Calculated properties

## MnCo2ZnC (P4/mmm)
r2SCAN results
ε2 at 0.5 eV excluding the intraband (Drude) term: 35
ε2 at 0.75 eV excluding the intraband (Drude) term: 33
ε2 at 1 eV excluding the intraband (Drude) term: 25
ε2 at 1.25 eV excluding the intraband (Drude) term: 16
ε2 at 1.5 eV excluding the intraband (Drude) term: 14
ε2 at 2 eV excluding the intraband (Drude) term: 17